According to PBEsol, ordered Ti4FeZn0.5Cd0.5 in I4/mmm (-0.75% uniaxial strain parallel to [001]) has an electronic density of states near the Fermi level (within about 0.4 eV) of 0.809 states/eV per atom, an energy relative to the unstrained structure of 0.237 meV per atom and an axial stress under uniaxial loading (tensile positive) of -0.790 GPa.
According to vdW-DF-C09, rutile SnO2 in P42/mnm has a theoretical smallest direct gap of 0.747 eV. In the lab, it shows a band gap of 3.5 eV (approximate).
According to r2SCAN+rVV10, HfSSe in P-3m1 (remark: without LO-TO splitting) has a highest Γ-point phonon frequency of 320 cm-1.
According to PET-OMAD-S (machine-learned potential), CuSn2 in I4/mcm (on the lattice of AgSn2) (remark: without LO-TO splitting) has a highest Γ-point phonon frequency of 100 cm-1.
At the HSE06 level, LaYAgMg in P4mm (remark: doubtful: it includes the strain energy of another functional's geometry) shows a ΔH_f of -0.21 eV atom⁻¹.
According to LDA, CaCdSn2O6 in Imm2 has a theoretical smallest direct gap of 1.633 eV.
According to evGW@r2SCAN, SrPtO3 in Cmcm has a theoretical band gap E_g of 3.29 eV.
At the HSE06 level, La2PtNiB2N2 in P-4m2 shows a theoretical band gap E_g of 0.00 eV.
According to rev-vdW-DF2, LaIrZn in P-6m2 has a bulk modulus K of 96 GPa.
At the AM05 level, Nb4CN in P-3m1 shows an electronic density of states near the Fermi level (within about 0.2 eV) of 0.401 states/eV per atom.
At the HSE06 level, ScAuGe in F-43m (-0.8% uniaxial strain along [111]) shows a theoretical band gap E_g of 0.45 eV.
At the LAK level, Ni2AuGa in Fm-3m shows a theoretical band gap E_g of 0.00 eV.
At the r2SCAN level, Ag2SnSTe2 in Cmc21 shows a cell volume per atom of 30.2 Å³/atom.
According to PET-MAD-S 1.6 (machine-learned potential), Mo2H in I41/amd has a minimum optical phonon frequency ω_min at the Γ point (imaginary modes negative) of 82.84 cm-1.
At the PET-OMat-S (machine-learned potential) level, BeCdHgS3 in P3m1 shows a ΔH_f of -0.47 eV atom⁻¹.
At the PBEsol level, CaCu2Se2 in P-3m1 shows a theoretical band gap E_g of 0.68 eV.
According to OFR2, LaPdZnSi2 in I-4m2 (using the LaPdZnGe2 cell parameters) has an electronic density of states near the Fermi level (within about 0.2 eV) of 0.255 states/eV per atom.
According to OFR2, PdSiGe in Pmn21 has an electronic density of states near the Fermi level (within about 0.2 eV) of 0.345 states/eV per atom.
At the r2SCAN level, Mg2NbPd3 in P4/mmm shows a ΔH_f of -0.56 eV atom⁻¹.
According to PBEsol, HfWGa in Imma (remark: without LO-TO splitting) has a highest Γ-point phonon frequency of 323 cm-1.
At the r2SCAN level, Y2H2SeS3 in Pm (-0.75% uniaxial strain parallel to [010]) shows a theoretical smallest direct gap of 2.629 eV.
According to HSE06, LaAgGaIn in F-43m (remark: doubtful: it includes the strain energy of another functional's geometry) has a ΔH_f of -0.45 eV atom⁻¹.
According to r2SCAN, CaTlSeCl in R3m (remark: doubtful: it includes the strain energy of another functional's geometry) has a ΔH_f of -1.77 eV atom⁻¹.
According to r2SCAN+D3(BJ), TiPtS2Se2 in P-3m1 (at a pressure of 1.5 GPa) (remark: without LO-TO splitting) has a highest Γ-point phonon frequency of 349 cm-1.